Calculated properties

| formula | symmetry | case | theory | remark | result |
|---|---|---|---|---|---|
| Sc2Pd5Au5 | C2/m | Cu substituting for Au (next to 4 Au, 6 Pd and 2 Sc), 1 in 15 | r2SCAN+SOC | - | density of states within about 0.4 eV of the Fermi energy 0.307 states/eV per atom |
| Mg2MnAu9 | P4/mmm | neutral Mg-on-Au antisite (site 1 of 4), 24-atom cell | r2SCAN meta-GGA | doubtful | density of states within about 0.4 eV of the Fermi energy 0.294 states/eV per atom |
| Y$_3$RhPd$_2$Sn$_3$ | P31m | Cd$_\text{Sn}$ center, site fraction 1/9 | r2SCAN meta-GGA | - | density of states within about 0.4 eV of the Fermi energy 0.439 states/eV per atom |
| ScPdP | P31m | Ag substituting for Pd, 1 in 9 | DFT (PBEsol) | doubtful: the average over energy may be far from the value at the Fermi level itself, and can even change the other way | density of states within about 0.4 eV of the Fermi energy 0.225 states/eV per atom |
| TiTaCo$_2$ | P4/mmm | neutral Ti$_\text{Ta}$ center, 32 atoms/cell | HSE06 hybrid DFT | - | density of states within about 0.4 eV of the Fermi energy 0.334 states/eV per atom |
| MgNb$_2$Ir$_3$ | P4/mmm | neutral Nb$_\text{Mg}$ center, 24 atoms/cell | v2-sregTM | - | density of states within about 0.4 eV of the Fermi energy 0.701 states/eV per atom |
| La2IrNi4Sb3 | P-4m2 | Sn substituting for Sb (4-fold site), 8.33% Sn | r2SCAN meta-GGA | - | density of states within about 0.4 eV of the Fermi energy 0.848 states/eV per atom |
| MgFe$_2$ | Fd-3m | Pb$_\text{Mg}$ center, site fraction 1/8 | HSE06 hybrid DFT | - | density of states within about 0.4 eV of the Fermi energy 0.436 states/eV per atom; spin polarization P close to the Fermi level -45.20 %; total magnetization of the cell 41.66 Bohr magnetons; maximum local spin moment 2.878 Bohr magnetons |
| La$_3$Ga$_3$Al$_8$ | Immm | Si$_\text{Ga}$ center (10-fold site), site fraction 1/9 | r2SCAN meta-GGA | - | density of states within about 0.4 eV of the Fermi energy 0.343 states/eV per atom |
| La$_2$Fe$_2$Al$_2$C | C2/m | Lu$_\text{La}$ center, site fraction 1/8 | HSE06 hybrid DFT | - | density of states within about 0.4 eV of the Fermi energy 0.360 states/eV per atom |
| La2NiS | Cmcm | neutral S interstitial, 32-atom cell | HSE03 | - | density of states within about 0.4 eV of the Fermi energy 0.557 states/eV per atom |
| Ru2B3 | P63/mmc | - | r2SCAN meta-GGA | - | density of states within about 0.4 eV of the Fermi energy 0.193 states/eV per atom |
| Nb$_{12}$MoAl$_3$ | Pmmm | neutral v$_\text{Al}$ center (site 1 of 2), 32 atoms/cell | r2SCAN+D3(BJ)-ATM | - | density of states within about 0.4 eV of the Fermi energy 0.992 states/eV per atom |
| Zr$_5$Ge$_3$ | P6$_3$/mcm | Hf$_\text{Zr}$ center (15-fold site), site fraction 1/20 | DFT (PBEsol) | - | density of states within about 0.4 eV of the Fermi energy 0.536 states/eV per atom |
| MgCoZn$_{11}$ | P-1 | neutral v$_\text{Zn}$ center (next to 1 Co, 2 Mg and 9 Zn), 26 atoms/cell | HSE06 hybrid DFT | - | density of states within about 0.4 eV of the Fermi energy 0.252 states/eV per atom |
| Y5Rh2Au | Fmmm | Pd substituting for Au, 1 in 4 | r2SCAN meta-GGA | - | density of states within about 0.4 eV of the Fermi energy 0.812 states/eV per atom |